DFT results

* reconstructed OH-terminated amorphous Al2O3 after addition of HCl at 3.6 per nm², recoil ejection of AlCl(OH2) from the surface, outward momentum normal to the surface imparted to the entire AlCl(OH2) moiety, attached via 3 Al–O bonds with its Al lying 1.47 Å beneath the topmost atom, 1.11 nm² simulation cell, 0 K: RPBE on r2SCAN geometries (remark: not checked against measurements; a learned potential made the glass) frozen-atom removal energy (to take neutral AlCl(OH2) far away with every atom frozen) 10.00 eV
* amorphous In-Ga-Zn-O (In:Ga:Zn = 1:3:6), O atom (bonded to 4 Zn; 3.59 Å from the defect) at an O vacancy holding one H (charge +1; as H on metal; the missing O was bonded to 1 Ga and 3 Zn; nearest metals Zn at 1.7 Å, Zn at 2.1 Å, Ga at 2.7 Å, Zn at 2.7 Å and Ga at 3.5 Å): HSE06 on r2SCAN geometries (remark: such values missed their lab check; a learned potential made the glass) quadrupole coupling C_Q of ¹⁷O 2.18 MHz
* sinoite (Si2N2O), phosphorus-on-silicon substitution, spin magnetic moments of 1 and 0 μB in charge states -2 and -3, respectively, metastable in charge state -2: DD-r2SCAN (remark: it has rearranged away from the named sites; one charge is never the lowest (negative U)) mass-weighted displacement ΔQ between the charge states (-2/-3) 2.07 amu^½ Å, largest displacement of an atom between the charge states (-2/-3) 0.27 Å
* pristine monoclinic ZrO2(-111), C atom (bonded to 3 H and C; 1.9 Å above the adsorbate-free surface's top heavy atom; one of 2 alike) of intact adsorbed AlEt3, adsorbed at a surface density of 0.75 × 10¹⁴ per cm²: PBEsol ΔSCF on r2SCAN+rVV10 geometries (remark: its lab check passed, but had no case like this) core-level C 1s binding energy (from the vacuum level of the adsorbate-free surface, calibrated to one measured line) 289.59 eV
* Sc-substituted m-phase ZrO2 (P21/c) with a Sc cation fraction of 12.5% and a compensating O-vacancy fraction of 3.12%, epitaxially strained to the (111) plane of the polar phase at +2% biaxial strain, in its own lowest-energy orientation, single Zr28Sc4O62 SQS: r2SCAN+rVV10 mean Born effective charge of Sc 3.92 e, mean Born effective charge of Zr 5.26 e, mean Born effective charge of O -2.63 e
* 6-layer WS2 with the layer registry AbA/BcB/CaC/BcB/AbA/BcB, stacking sequence read from the bottom up, capital letters denote anions: optB86b-vdW (remark: not checked against measurements) lattice constant (fixed at the lone layer's) 3.168 Å, electrostatic potential step (vacuum above minus below) -57.3 mV, out-of-plane 2D polarization (positive upward) -0.507 pC/m
* amorphous In-Ga oxide (In:Ga = 1:5), O atom (bonded to 3 Ga; 2.78 Å from the defect) at an O vacancy with one H 2.2 Å away (charge -1; as H on metal; the missing O was bonded to 3 Ga; the metals nearest to the vacant site are Ga at 1.5 Å, Ga at 1.6 Å, Ga at 2.2 Å, In at 3.2 Å and Ga at 3.4 Å): r²SCAN (remark: not checked against measurements; a learned potential made the glass; metals trap two of the electrons, and in HSE06 such forms are almost never as stable as charge +1; without the cell's charged background, about 0.2 eV higher per unit of positive charge; with the core hole its sign may differ) initial-state O 1s binding-energy shift (relative to its element's mean in the defect-free film) -0.19 eV, initial-state O 1s binding-energy shift (relative to the same atom without the defect) -0.22 eV
* Cr at the coincidence interface of Mo(001) with TiN(001), substituting on the most open Mo site, one solute atom per 0.79 nm², matched at 8:9 surface cells, rotated by 45°, TiN strained by -0.7% and -0.7%: r²SCAN (remark: not checked against measurements; an idealized interface, with no sites tried inside the TiN) segregation energy from a substitutional site in bulk Mo (negative if bound) 0.09 eV
* V_O–H complex near the a-HfO2/a-SiO2 interface, 0.8 Å deep in a-SiO2, measured from interface 1: HSE06 (remark: one site in one model; a nearby site is lower; a lower state of another sort isn't counted; the passivant doesn't stay bonded at the defect; not checked against measurements) binding energy (positive if bound) relative to interstitial H 4.0 Å into the amorphous SiO2 (Fermi level at the VBM of amorphous HfO2) 0.44 eV
* diffusion of the pair of substitutional La and a vacancy on Hf sites along the (100) twin boundary in monoclinic HfO2, Q = -5: DD-PBE0 (remark: the same calculation in r2SCAN missed its lab check; no finite-size charge correction) migration barrier (along [010]) 3.57 eV, migration barrier (along [001]) 3.47 eV, migration barrier in the easiest direction minus the bulk's -0.06 eV
* cubic W (space group #229), free-standing [110] NW (diameter 1.04 nm), longitudinal transport at 300 K, 24 atoms per period: r²SCAN (remark: not checked against measurements; magnetic here, unlike the bulk, perhaps spuriously; another spin state competes; another spin state is nearly tied, and may conduct very differently) ballistic conductance 5.85 G₀, ballistic conductance per cross-sectional area 0.530 ×10¹⁵ S/m², ratio to the bulk's ballistic conductance per area 0.670, ratio to the bulk's conductivity (at the same constant relaxation time) 0.270, share of the ballistic conductance in the majority spin channel 42 %
* substitutional Ag on one Sc site 2.6 Å below the Sc-terminated ScSi(010) surface, c shortest, b longest axis (c < a < b): rev-vdW-DF2 (remark: this method missed its lab check on pure metals) substitution energy (Ag taken from solid Ag, Sc returned to solid Sc) 2.52 eV, segregation energy (from the like site 4.8 Å deep, negative if this site is favored) 0.00 eV
* PtSSe (S-Pt-Se from the bottom) on PtS2 bilayer sliding from AbC AcB to AbC BaC stacking, stacking written from the bottom layer up, anion sites capitalized, lattice mismatch fully accommodated by strain: r2SCAN+rVV10 (remark: not checked against measurements) lattice constant 3.565 Å, biaxial strain of the PtS2 layer 1.06 %, biaxial strain of the PtSSe (S-Pt-Se from the bottom) layer -1.16 %, magnitude of the electrostatic potential step across a lone PtSSe layer on this lattice 0.736 V, change in the electrostatic potential step (vacuum above minus below) -194.5 mV, switchable 2D polarization (half the magnitude of the change in the vertical dipole per area) 0.861 pC/m
* surface Rh(CH2CHCH2)(CO)2 splitting into Rh(CH2CHCH2)(CO) and CO, all adsorbed, on Al/Rh-terminated RhAl(110) precovered with 4.0 C2H5 per nm², supercell area of 1.01 nm²: optB88-vdW//rev-vdW-DF2 (remark: the same calculation in rev-vdW-DF2 missed its lab check on clean surfaces' barriers; the layer rearranges into a higher form than its reference, and a lower one may exist) activation barrier from the adsorbed reactant 0.13 eV
* extra Ti atom in organosilicate glass (SiCOH) with CH2 as a quarter of its bridges, charge state +3, ground-state site in each structural model, averaged over models: r²SCAN (remark: the glass is a bond-switching model) Bader charge of Ti 2.05 e, net spin moment 1 μB
* the reaction HCHO* → CH2* + O* on Al/Ru-terminated RuAl(110): harmonic transition-state theory on rev-vdW-DF2 (remark: this method missed its lab check on barriers) log10 of the forward rate constant in s⁻¹ (200 °C) 6.4, log10 of the forward rate constant in s⁻¹ (300 °C) 7.6, log10 of the forward rate constant in s⁻¹ (400 °C) 8.5, log10 of the backward rate constant in s⁻¹ (300 °C, per site at unit coverages) 0.6, log10 of the reaction probability per collision from the gas (300 °C) 0.0
* α-cristobalite SiO2(101) with 4.9 single silanols per nm², band of the O-H stretch of OH bonded to Hf and Si (one mode per cell) at the reacting site after the step O-H* + Hf(OiPr)4 → O-Hf(OiPr)3* + iPrOH, 1.6 nm² cell: r2SCAN+rVV10 (remark: the product may have lower forms) mean length of the stretching bonds 0.968 Å, Cartesian force constant between the bond's two atoms (along the bond) 46.6 eV/Å²
* interstitial H near the interface of nitrided SiO2 on 4H-SiC(11-20), 2.3 Å into the amorphous SiO2 from interface 1, bonded to 1 N at charge +1, bonded to 1 Si at charge -1: r²SCAN (remark: one site in one model; shallow levels aren't counted; its depth differs with its charge) stable charge with the Fermi level at the VBM of 4H-SiC 1 e, stable charge with the Fermi level at the CBM of 4H-SiC -1 e
* reaction Ru(CH2CHCH2)2(cod)* → Ru(CH2CHCH2)(cod)* + CH2CHCH2* on Ru(0001) precovered with 7.5 CO per nm², 1.59 nm² cell, cod: 1,5-cyclooctadiene: harmonic transition-state theory on RPBE//rev-vdW-DF2 (remark: the barrier may be too high, as the path starts above the reactants' lowest state; the saddle has no imaginary mode on a rigid slab; a lower path may have been missed; any barrier to entering the layer is left out; the saddle is mainly another motion than the bond's breaking; may be too fast, as any rise to the separated fragments isn't counted) log10 of the reaction probability per collision from the gas (300 °C, if the layer doesn't block it) -19.9
* GaSb (space group F-43m), recoiling Sb atom, bonded to 4 Ga, 144-atom cell at 0 K, kicked along [0.17 -1 0.01], 48° from pointing at a bonded neighbour, on a line that passes 1.8 Å from the Ga atom 4.8 Å ahead, one trajectory after a recoil of 15.7 eV: r2SCAN molecular dynamics distance of the struck atom from its site (at 78.28 fs) 3.03 Å, distance of the struck atom from its site (at 120.02 fs) 3.86 Å, distance of the struck atom from its site (at 172.52 fs) 4.11 Å, distance of the struck atom from its site (at 255.02 fs) 4.34 Å, distance of the struck atom from its site (at 382.52 fs) 4.32 Å, distance of the struck atom from its site (at 577.52 fs) 3.35 Å
* orthorhombic PdSi (space group #62), freestanding 0.86 nm thick membrane with (010) surface orientation, made, number of atomic layers: 5, T: 300 K, transport axis: [100]: PBEsol on rescaled r2SCAN geometries (remark: not checked against measurements) ballistic conductance per width (Fermi level shifted by -0.2 eV) 5.95 G₀/nm, ballistic conductance per width (Fermi level shifted by -0.1 eV) 6.08 G₀/nm, ballistic conductance per width (Fermi level shifted by +0.1 eV) 5.10 G₀/nm, ballistic conductance per width (Fermi level shifted by +0.2 eV) 4.22 G₀/nm
* 4H-SiC (space group #186), sulfur-on-carbon substitution neighboring a carbon vacancy, minimum-energy configuration at every charge state: DD-r2SCAN (remark: not checked against measurements) lowest principal value of the elastic dipole (positive if it expands the crystal) (charge +2, Fermi level at the valence band top) 4.1 eV, middle principal value of the elastic dipole (positive if it expands the crystal) (charge +2, Fermi level at the valence band top) 6.4 eV, highest principal value of the elastic dipole (positive if it expands the crystal) (charge +2, Fermi level at the valence band top) 24.1 eV
* MoF5···HN(CH3)2 reactant complex on the gas-phase protonolysis pathway to Mo(N(CH3)2)F4 + HF, total electron spin 1/2: PBE0-D3(BJ)//ωB97X-D3(BJ) (remark: not checked against measurements) enthalpy at 298 K relative to the separated reactants -148.8 kJ/mol
* beta-ZrF4 (100), reaction Zr* + 4 F* + H2O(g) → Zr vacancy + ZrF3(OH)(g) + HF(g) at a top Zr atom (originally bonded to 6 F), 1.54 nm² supercell: r2SCAN+rVV10 (remark: this method missed its lab check on which materials etch) overall reaction energy per atom removed 3.98 eV